DFT results

At the r2SCAN+rVV10 level, Cl2 adsorbed on bare Mo(110) (coverage 0.89 per nm², reacted: split into 2 × Cl (on Mo), 1 Cl-Cl bond opened) shows a shortest bond from adsorbate Cl to surface Mo of 2.50 Å.
According to vdW-DF2, SiMe3Cl adsorbed on bare β-Mo2N(001) (undissociated, 0.69 molecules/nm²) (remark: the surface is metastable, as it has a lower form; at best metastable, as a reacted form is lower in r2SCAN+rVV10) has a shortest bond from adsorbate Cl to surface Mo of 2.80 Å.